Simulation summary

Crystal	Symmetry	System	Functional	Result
Ba4Rh2Ag	I-42d	Cu incorporated on the Ag sublattice, 1 out of 4	PBEsol	substitutional energy 0.57 eV
CaV2O5	P21/m	-	BLYP	maximum local spin moment 0.906 Bohr magnetons
InGaS2	P6_3mc	neutral Ga vacancy, 32-atom cell, chemical potentials of the pure elements	rev-vdW-DF2	formation energy 2.58 eV
Fe6SnSi	P4/mmm	Al incorporated on the Fe sublattice (8-fold site), 1 out of 24	PBEsol+DMFT	largest persistent d-electron local moment in the paramagnet 2.394 Bohr magnetons; instantaneous d-shell moment (maximum over sites) 2.633 Bohr magnetons
MgIr8(110) surface	I4/mmm	film thickness 11.5 Å	MVS	DOS within ~0.2 eV of E_F 0.996 states/eV per atom
α-magnesium sesquicarbide(001) surface	-	film thickness 3.7 Å	PBEsol	surface energy γ 1.01 J/m2
MnTa2F12	P-1	-	r²SCAN+rVV10	net spin moment 0.33 Bohr magnetons per atom
Au8Ge(110) surface	I4/mmm	film thickness 12.3 Å	r2SCAN	computed band gap 0.00 eV